{"compound": "C7H4IN", "space_group": "P21/c, no. 14", "method": "r2SCAN+rVV10", "valence-band separation Ev1 − Ev2 [eV]": 0.00}
{"compound": "AlI2Cl", "space_group": "Cm, no. 8", "method": "r2SCAN+rVV10", "valence-band separation Ev1 − Ev2 [eV]": 0.55}
{"compound": "Cs3Rb3MgF8", "space_group": "R-3m", "method": "r2SCAN", "valence-band separation Ev1 − Ev2 [eV]": 0.00}
{"compound": "Nd3LaO6", "space_group": "R-3, no. 148", "method": "r2SCAN", "valence-band separation Ev1 − Ev2 [eV]": 0.03}
{"compound": "Li2Sr2Al(PO4)3", "space_group": "P21/c", "method": "r2SCAN", "valence-band separation Ev1 − Ev2 [eV]": 0.00}
{"compound": "Na3LiI4", "space_group": "Cmmm", "method": "r2SCAN+rVV10", "valence-band separation Ev1 − Ev2 [eV]": 0.00}
{"compound": "V2RbO6H", "space_group": "C2/c, no. 15", "method": "r2SCAN", "valence-band separation Ev1 − Ev2 [eV]": 0.00}
{"compound": "Na3NdTb2S6", "space_group": "C2/m", "method": "r2SCAN", "valence-band separation Ev1 − Ev2 [eV]": 0.00}
{"compound": "C4H8Cd3N6O10S2", "space_group": "P21/c, no. 14", "method": "r2SCAN+rVV10", "valence-band separation Ev1 − Ev2 [eV]": 0.00}
{"compound": "SrCPH6I3", "space_group": "Pm", "method": "r2SCAN", "valence-band separation Ev1 − Ev2 [eV]": 0.02}
{"compound": "Ag5IO6", "space_group": "R-3c, no. 167", "method": "r2SCAN", "valence-band separation Ev1 − Ev2 [eV]": 0.00}
{"compound": "CsTl2IF2", "space_group": "P21/m", "method": "r2SCAN+rVV10", "valence-band separation Ev1 − Ev2 [eV]": 0.11}
{"compound": "SnAg2BaSe2S2", "space_group": "C2, no. 5", "method": "r2SCAN+rVV10", "valence-band separation Ev1 − Ev2 [eV]": 1.75}
{"compound": "demicheleite-(Cl) (BiSCl)", "method": "r2SCAN+rVV10", "valence-band separation Ev1 − Ev2 [eV]": 0.30}
{"compound": "AuAgO2", "space_group": "Pmna, no. 53", "method": "r2SCAN", "valence-band separation Ev1 − Ev2 [eV]": 0.64}
{"compound": "YOS", "space_group": "Cmce", "method": "r2SCAN", "valence-band separation Ev1 − Ev2 [eV]": 1.68}